DFT results

baddeleyite (zirconia), interstitial Na | DD-RSH-CAM (remark: a lower state may be missing; this method missed its lab check) | (0/1+) donor level above the valence band: 5.71 eV | (0/1+) donor level below the conduction band: 0.58 eV
hydroxylated monoclinic HfO2(-111) surface (2.3 terminal OH/nm², 2.3 bridging OH/nm²), surface O atom (bonded to H and Hf, and to Si of the adsorbate; 0.1 Å above the adsorbate-free surface's top heavy atom) beside reacted SiCl2 (split into ClSi (on Hf and O) and Cl (on Hf)), surface concentration Γ = 0.76 nm⁻² | r2SCAN ΔSCF on r2SCAN+rVV10 geometries (remark: its lab check passed, but had no case like this; other products may be lower) | E_B(O 1s) (adsorbate-free surface E_vac = 0, calibrated to one experimental line): 538.09 eV | O 1s binding energy shift relative to the substrate peak: 2.89 eV | O 1s initial-state shift vs. the substrate line: 1.69 eV | final-state contribution to the O 1s core-level shift relative to the substrate peak: 1.20 eV
low-density a-InGaZnO4 (ρ = 5.53 g/cm³), Ga atom (bonded to 4 O; 2.94 Å from the defect) at interstitial H (charge -1; as a hydroxyl; nearest metals In at 2.5 Å, In at 2.7 Å, Ga at 2.9 Å, In at 3.0 Å and Ga at 3.0 Å) | HSE06 on r2SCAN geometries (remark: such values missed their lab check; a learned potential made the glass; it may ionize in a larger cell; metals trap two of the electrons, and in HSE06 such forms are almost never as stable as charge +1) | nuclear quadrupole coupling constant C_Q of ⁷¹Ga: -8.1 MHz
bare Mo(110) surface, one impact of a neutral 5 eV F atom, incidence: normal, aim offset: 0.1 Å from the highest Mo, impact parameters: 0.10 Å (Mo, top) and 1.47 Å (Mo, 2.1 Å below top), slab: 0 K, frame: max. force on projectile | r2SCAN molecular dynamics (remark: the total energy wasn't well conserved; one trajectory, not a mean) | projectile KE: 0.04 eV
NbI2* → NbI* + I* on the Si-terminated NbSi2(10-12) surface | harmonic transition-state theory on RPBE//rev-vdW-DF2 (remark: the surface itself rearranges) | log10 of the forward rate constant in s⁻¹ at 200 °C: 13.0 | log10 of the forward rate constant in s⁻¹ at 300 °C: 13.1 | log10 of the forward rate constant in s⁻¹ at 400 °C: 13.1
Al-terminated Al3Ti(110) with one Ti atom 1.3 Å below the surface replaced by Si, Si moves off-site on relaxation | r2SCAN+rVV10 on rescaled rev-vdW-DF2 geometries (remark: the same calculation in rev-vdW-DF2 missed its lab check on pure metals) | substitutional formation energy E_form (Si supplied by solid silicon, Ti removed to solid titanium): 2.62 eV | solute segregation energy (zero at the corresponding site 4.0 Å deep, negative where this site is more stable): 0.26 eV
hcp Re in P63/mmc | DFT-HSE06 (remark: not checked against measurements; the lattice has imaginary phonons at 295 K in one or more functionals) | ρλ along the a axis at constant λ: 7.80 ×10⁻¹⁶ Ω m² | ρλ along the c axis at constant λ: 4.57 ×10⁻¹⁶ Ω m² | ρλ averaged over directions at constant λ: 6.31 ×10⁻¹⁶ Ω m²
hydroxylated (101) face of α-cristobalite SiO2 with 4.9 OH nm⁻² present as single silanols, gain peak (mostly the O-H stretch of hydrogen-bonded OH bonded to Si) in the infrared difference spectrum (after less before, reacting groups only, field normal to the surface, 20 cm-1 line width) of the step O-H* + Ru(EtCp)(dmpd) → O-Ru(EtCp)* + Hdmpd (dmpd = 2,4-dimethylpentadienyl), 1.6 nm² surface cell | r2SCAN+rVV10 (remark: such values missed their lab check in r2SCAN+rVV10; the product may have lower forms) | harmonic normal-mode frequency: 3506 1/cm